First-principles data

crystal	symmetry	method	remark	m_e* [m_0]
ordered Cs2Si0.5Ge0.5S3	Cm, No. 8	TASK	doubtful	3.20
AlGa2P2Sb	Cm, No. 8	LDA	-	0.24
B7NP6	R3	r²SCAN	-	0.32
YInSi2O7	C2	GGA-PBEsol	-	0.46
NaSbTe2	P4mm, No. 99	BEEF-vdW	doubtful: the gap is so narrow that the bands may be inverted	0.11
AgF6K	R-3m, No. 166	r²SCAN	doubtful	2.78
Li2TlGaTe4	I-4	GGA-PBEsol	doubtful	0.44
Mg3BiClI2	Pm	r²SCAN	-	0.24
Cs4Br2IClF4	Amm2	GGA-PBEsol	-	1.38
Cl4Cs2O2Os	C2/m, No. 12	r²SCAN	doubtful	6.56
NaInP2Se3S3	P1	rVV10	-	0.30
Na2HgSnS3Te	Cm	r²SCAN	-	0.19
CdHgZn2TeSe3	Cm	GGA-PBEsol	doubtful: the gap is so narrow that the bands may be inverted	0.04
ordered Rb0.5K0.5Sr0.75Ca0.25As	Fmm2, No. 42	GGA-PBEsol	-	0.22
Cl6In2PbZn	R3, No. 146	GGA-PBEsol	-	0.44
ordered Hf0.75Zr0.25O2	Pm, No. 6	r²SCAN	-	0.99